First-principles data

crystal & theory & remark & result \\
\hline
glassy S₇₅Sb₂₅ & a learned potential & - & density 3.398 g/cm³; number density 37.56 atoms/nm³ \\
glassy Si₀.₆₃H₀.₃₇ (ρ = 2.173 g/cm³) & r2SCAN with HSE06's shift & a learned potential made the glass; this method failed a lab check: refractive index & refractive index at 633 nm 3.587 \\
glassy Se₉₄Ge₆ & r2SCAN with HSE06's shift & a learned potential made the glass & refractive index at 1550 nm 2.602 \\
glassy SnO₂-ZnO-In₂O₃-Ga₂O₃ (molar ratio 52.6:30.4:10.5:6.4) & r2SCAN+rVV10 & a learned potential made the glass & density 6.333 g/cm³; Young's modulus 117 GPa; mean coordination of the cations 5.36; mean bond length 2.056 Å; formation energy -1.76 eV/atom \\
glassy SiO₂-La₂O₃-Al₂O₃ (molar ratio 71.8:18.6:9.6) & r2SCAN+rVV10 & a learned potential made the glass & density 3.807 g/cm³; Young's modulus 78.2 GPa; mean coordination of the cations 4.94; mean bond length 2.019 Å; formation energy -3.27 eV/atom \\
glassy Si₄₄Te₃₉Ge₁₇ & r2SCAN with HSE06's shift & a learned potential made the glass & refractive index at 1550 nm 3.796 \\
glassy La₂O₃-SiO₂-HfO₂-Al₂O₃ (molar ratio 45.8:26:21.4:6.9) & r2SCAN with HSE06's shift & a learned potential made the glass & calculated Tauc gap 5.52 eV; refractive index at 633 nm 1.954 \\
glassy TiO₂-SrO-Y₂O₃ (molar ratio 67.4:29:3.6) & r2SCAN+rVV10 & a learned potential made the glass & density 4.125 g/cm³; Young's modulus 89.0 GPa; mean coordination of the cations 6.03; mean bond length 2.196 Å; formation energy -3.41 eV/atom \\
glassy SnO₂-Ga₂O₃ (molar ratio 79.5:20.5) & r2SCAN+rVV10 & a learned potential made the glass & density 6.138 g/cm³; Young's modulus 124 GPa; mean coordination of the cations 5.45; mean bond length 2.019 Å; formation energy -1.81 eV/atom \\
amorphous Ge40S32Se28 & r2SCAN with HSE06's shift & a learned potential made the glass; this method failed a lab check: Tauc gap, between like materials & calculated Tauc gap 1.44 eV \\
glassy In₂O₃-Ga₂O₃-GeO₂ (molar ratio 48.2:33.6:18.2) & r2SCAN+rVV10 & a learned potential made the glass & density 6.109 g/cm³; Young's modulus 108 GPa; mean coordination of the cations 5.14; mean bond length 2.041 Å; formation energy -1.86 eV/atom \\
glassy Si₀.₆₅B₀.₂₇La₀.₀₈O₁.₂₄N₀.₃₉ & r2SCAN with HSE06's shift & a learned potential made the glass & refractive index at 633 nm 1.660 \\
glassy Si₀.₉Y₀.₁O₀.₈₂N₀.₇₅ & r2SCAN & a learned potential made the glass & static dielectric constant 6.93 \\
amorphous Zn47Ga33W20 oxide & r2SCAN+rVV10 & a learned potential made the glass & density 5.525 g/cm³; Young's modulus 68.3 GPa; mean coordination of the cations 4.42; mean bond length 1.917 Å; formation energy -1.90 eV/atom \\
amorphous In70Ga16W14 oxide & r2SCAN with HSE06's shift & a learned potential made the glass & calculated Tauc gap 2.96 eV; refractive index at 633 nm 2.076 \\
glassy Si₀.₉₂Ca₀.₀₈O₀.₃₅N₁.₀₅ & r2SCAN & a learned potential made the glass & static dielectric constant 8.18 \\